ωB97M-V//ωB97X-D3(BJ) run on gas-phase dissociation La(OMe)2⁺ → La(OMe)⁺ + OCH3 (remark: not checked against measurements) finished: reaction energy for dissociation at 0 K = 5.10 eV
HSE06 run on interstitial Si atom in the vicinity of the SiO2/Si3N4 interface, 6.6 Å into the amorphous Si3N4 from interface 2, bonded to 4 N at charge +4, bonded to 1 H + 2 N + 1 Si at charge -2 (remark: one site in one model; the defect moves or rebonds away from this site) finished: net spin moment of the cell at charge +1 = 1 μB, shortest bond length of the Si atom, to N, charge state +1 = 1.722 Å, atomic charge of Si in the intrinsic atomic orbital basis, charge state +1 = 1.19 e, Hirshfeld spin on the main spin-bearing atom, Si, q = +1 = 0.41 μB
HSE06 run on sapphire (aluminum oxide), N(O)–H(i) center, lowest-energy structure taken separately for each charge (remark: the supercell may bias an open shell's anisotropy; not checked against measurements) finished: strain derivative of the defect formation energy, dE_f/dε, for biaxial tension in the (001) plane, q = +1, E_F at the VBM = 28 meV/%, rate of change of the formation energy with uniaxial-stress tensile strain along [100], q = +1, Fermi energy at the valence band edge, lowest value over orientations = -11 meV/%, max. dE_f/dε over orientations (uniaxial stress ∥ [100], tensile ε > 0, q = +1, E_F = E_VBM) = 21 meV/%
PBEsol run on antipolar orthorhombic (Pbca) ZrO2 doped with 18.8 cat.% Sb, charge-compensated by oxygen vacancies on 4.69% of the O sites, zero external stress, random alloy modelled by one Zr26Sb6O61 SQS (remark: not checked against measurements; a more distorted form of the stress-free antipolar phase is lower) finished: shortest cell edge in the pseudocubic setting = 5.071 Å, middle pseudocubic lattice parameter = 5.132 Å, longest edge of the pseudocubic cell = 5.280 Å
HSE06 on r2SCAN geometries run on amorphous oxide of In and Zn in the atomic ratio 1:1, In atom (bonded to 5 O at 2.07 to 2.32 Å), pristine structure from quench run 3 (remark: such values missed their lab check, which had only other elements; a learned potential made the glass) finished: ¹¹⁵In nuclear quadrupole coupling constant (C_Q) = 195 MHz
RPBE run on lone Co adatom on the Mn-alloyed Cu(100) surface, with Mn in 25% of top-layer sites (remark: not checked against measurements; the added element's arrangement is assumed) finished: minimum activation energy for surface diffusion by hopping = 0.619 eV, surface exchange barrier = 0.725 eV
r2SCAN+rVV10 run on wurtzite Al0.83Sc0.17N with Y on 16.7% of the cation sites, stress-free, one quasi-random Al32Sc8Y8N48 cell, lowest unconstrained path found for polarization reversal in 48 formula units (remark: not checked against measurements) finished: polarization reversal barrier = 46.3 meV per formula unit
r2SCAN-D4//ωB97X-D3(BJ) run on gas-phase oxidative addition of CH3CH2I to RhCl(CO) to form Rh(C2H5)ClI(CO) (remark: the same calculation in ωB97M-V missed its lab check on activation energies; backside and radical paths weren't searched) finished: Δ‡H at 298 K (triplet PES, referenced to separated reactants) = -4.7 kJ mol⁻¹
HSE06 on r2SCAN geometries run on low-density amorphous InGaZnO4 (5.53 g/cm³), O atom (bonded to 1 In, 1 Ga and 2 Zn; to 1 In and 3 Zn without the defect; 3.68 Å from the defect) at an O vacancy holding one H (charge -1; as H on metal; the missing O was bonded to 1 Ga and 2 Zn; nearest metals Ga at 1.6 Å, Zn at 2.4 Å, Zn at 2.8 Å, Zn at 3.3 Å and Ga at 3.3 Å) (remark: such values missed their lab check; a learned potential made the glass; metals trap two of the electrons, and in HSE06 such forms are almost never as stable as charge +1) finished: C_Q(¹⁷O) = -1.74 MHz
LC-ωPBE-D3(BJ)/SMD//B3LYP-D4 run on the aqueous cleavage of the Si-O bond of SiF3-OSiH3 (a cluster model of SiO2) by HO2⁻ (keeping its O-O bond), 3 further explicit waters, etchant at 1 mol/L, associative path (remark: this method missed its lab check; the change with temperature is unreliable) finished: log10 k (Eyring, per bond, k in s⁻¹, 80 °C, 1 M etchant) = 4.1
ωB97M-V//PBE0-D3(BJ) run on gas-phase reaction Bi(NMe2)3 + HF → BiF(NMe2)2 + HNMe2 (remark: not checked against measurements; the reactants first form a complex; the barrier from the reactants' complex may be much higher) finished: one-step barrier height in enthalpy at 298 K with respect to the free reactants = -62.8 kJ mol⁻¹, ΔG‡ (298 K, 1 bar), one step, relative to separated reactants = -20 kJ mol⁻¹, ΔG‡ (500 K, 1 bar), one step, relative to separated reactants = 10 kJ mol⁻¹, ΔG‡ (700 K, 1 bar), one step, relative to separated reactants = 40 kJ mol⁻¹
r2SCAN + T-matrix and Boltzmann transport run on β-silicon nitride, Ti(Si) defect, charge state 0, orientational average (remark: this method missed its lab check; this method makes the pure crystal's conductivity far too high; a defect's relative effect may be much too large) finished: concentration of defects at which the phonon thermal conductivity at 300 K falls by 10% = 7.5e+18 cm^-3, concentration of defects at which the phonon thermal conductivity at 300 K falls by 50% = 1.1e+20 cm^-3